First-principles data

Mg3Ru (space group I4/mmm), (100) slab, 8.2 Å thick film / HSE (remark: doubtful: it includes the strain energy of another functional's geometry) / surface energy: 1.03 J/m²
BiSbSe3 (space group Pmn2_1), neutral selenium vacancy (V(Se)) (site 3 of 6), 40 atoms per supercell / r2SCAN+D3(BJ) / mean outward shift of the defect site's first shell of neighbours: -0.205 Å / largest shift of a host atom: 0.653 Å
InAlP2 (space group I-42d), (110) surface, 4.0 Å film / HSE / surface energy: 0.66 J/m²
SrRhBi (space group P2_1/m), (100) slab, 10.9 Å thick film / r2SCAN+SOC / density of states within about 0.2 eV of the Fermi level: 0.447 states/eV per atom
CdPo (space group F-43m), (110) surface, 11.8 Å film / r²SCAN / ionization potential: 5.06 eV
MnFe4 (space group R-3m), (0001) slab, 12.1 Å thick film / HSE / calculated band gap: 0.00 eV
KNaPH (space group P3m1) / GGA-PBEsol / elastic constant C13: 4.08 GPa / elastic constant C33: 29.31 GPa / elastic constant C44: 4.81 GPa / Poisson's ratio (Hill average): 0.281 / longitudinal speed of sound in a polycrystal: 4.225 km/s / transverse speed of sound in a polycrystal: 2.331 km/s
ordered K0.5Li0.5Br (space group Cmcm), neutral bromine vacancy (V(Br)) (4-fold site), 32 atoms per supercell / MGGAC / net spin moment of the cell: 1 μB / largest spin moment on one atom: 0.008 μB
NbRh (space group P4/mmm), palladium replacing rhodium (Pd(Rh)), x_Pd = 25% / TPSS / density of states within about 0.4 eV of the Fermi level: 0.828 states/eV per atom
hexagonal Gd2O2S (space group P-3m1), (11-20) surface, 5.7 Å film / HSE / net magnetic moment: 2.80 μB per atom
B1 BaO, rubidium replacing barium (Rb(Ba)), substituted fraction x = 1/27 / GGA-PBEsol / substitution energy: 3.34 eV
La2Pd4As3P (space group P-4m2), gold replacing palladium (Au(Pd)) (site 1 of 3), substituted fraction x = 1/16 / HISS / density of states within about 0.4 eV of the Fermi level: 0.253 states/eV per atom
Mo3Rh5 (space group Amm2), neutral rhodium vacancy (V(Rh)) (site 1 of 3), 32 atoms per supercell / r²SCAN / density of states within about 0.4 eV of the Fermi level: 0.805 states/eV per atom
PdCu2Se4 (space group Imma), neutral copper antisite on the selenium site (Cu(Se)) (next to 2 Cu and 2 Pd), 28 atoms per supercell / HSE / density of states within about 0.4 eV of the Fermi level: 0.437 states/eV per atom
NaLaNiWO6 (space group P2_1/m) / HSE / calculated widest gap near the Fermi level: 4.403 eV / calculated gap between filled and empty levels: 4.403 eV / largest spin moment on one atom: 1.756 μB
Rb2NaNbOF5 (space group I4mm), neutral fluorine vacancy (V(F)) (2-fold site), 30 atoms per supercell, pure elements as reference / GGA-PBEsol / formation energy: 6.55 eV